Computed values

formula & symmetry & case & functional & remark & result \\
\hline
gas-phase reaction Hf(OMe)4(thf) → Hf(OMe)4 + THF & - & thf: tetrahydrofuran & CCSD(T)//PBE0-D3(BJ) & not checked against measurements & reaction enthalpy for bond cleavage at 298 K 56.5 kJ/mol \\
Mg substituting for Cu at the (211) twin boundary in θ-CuAl$_2$ & - & substituting for Cu 2.8 Å from the boundary plane, one solute atom per 0.74 nm² & r2SCAN meta-GGA & not checked against measurements; a lower, rearranged form isn't counted & energy change on moving the solute from a substitutional site in bulk CuAl$_2$ to the segregation site 0.09 eV \\
aqueous oxidation of the Si-Si bond of SiH(OH)-SiH2 in the ring SiH(OH)(SiH2)3 (a cluster model of amorphous silicon) by peracetic acid & - & 3 further explicit waters, etchant at 1 mol/L, multistep oxidation & LC-ωPBE-D3(BJ)/SMD//B3LYP-D4 & this method missed its lab check & Gibbs free energy of the reactant complex relative to the separated reactants at 25 °C 18.6 kJ/mol; free energy of the adduct intermediate relative to the isolated reactants at 25 °C 69.7 kJ/mol; ΔG(TS2) vs. separated reactants (Si–O forming, Si–Si and O–O breaking, 25 °C) 85.9 kJ/mol; Gibbs energy ΔG of the post-reactive complex relative to the reactants at infinite separation (25 °C) -535.0 kJ/mol \\
NH$_3$ on fluorinated wurtzite ZnO(0001) (5.6 bridging F/nm²) & - & coverage 0.92 per nm², intact & r2SCAN+rVV10 & the slab has an unscreened polarization field; a bond of the surface opens & shortest adsorbate–surface N–Zn distance 2.07 Å; shortest hydrogen bond donated by the adsorbate's N-H group, H···F distance 1.94 Å; maximum adsorption-induced N–H bond length change 0.014 Å \\
hexagonal AlTi$_2$N & P6$_3$/mmc & H at a vacancy trap on the Ti sublattice & PBEsol on rescaled r2SCAN geometries & not checked against measurements & common logarithm of the vacancy content per matrix atom that puts half of the H in H–vacancy complexes at 100 °C -4.7; common logarithm of the vacancy content per matrix atom that puts half of the H in H–vacancy complexes at 400 °C -2.8; common logarithm of the vacancy content per matrix atom that puts half of the H in H–vacancy complexes at 800 °C -1.9 \\
polar orthorhombic (Pca21) HfO2 with Dy on 18.8% of the cation sites and compensating vacancies on 4.69% of the O sites & - & stress-free, one quasi-random Hf26Dy6O61 cell, single domain, axis 1 the long one and 3 along the polarization as counted from fluorite & r2SCAN+rVV10 & not checked against measurements; the polar phase is strongly distorted & piezoelectric coefficient d$_{33}$ -1.2 pm/V; piezoelectric coefficient d$_{31}$ 1.6 pm/V; piezoelectric coefficient d$_{32}$ -0.6 pm/V; piezoelectric coefficient d$_{15}$ 4.2 pm/V; piezoelectric coefficient d$_{24}$ 8.3 pm/V; d33,f piezo coefficient of a clamped thin film (c-axis direction) -0.80 pm/V \\
HNMe2 adsorbed on bare amorphous InGaZnO4 & - & coverage 0.86 per nm², intact & r2SCAN+rVV10 & one small patch, and a learned potential made the glass & distortion energy of the surface on adsorption 0.29 eV; deformation energy of the adsorbate 0.03 eV; interaction energy (E$_{int}$) of the distorted fragments, adsorbate and surface -2.25 eV; adsorption energy contribution from nonlocal vdW correlation -0.26 eV \\
free-standing ($\bar{1}$11) slab of monoclinic (P21/c) HfO$_2$ with 2 cation layers & - & with 4 H2O taken up on each face per 44 Å² cell & HSE06 on r2SCAN+rVV10 geometries & not checked against measurements; some molecules are loosely bound and turn easily; sensitive to the arrangement of H; the k-mesh can miss a band edge & electron affinity measured from the bulk E$_C$ to the mean of the two surface vacuum levels 0.42 eV \\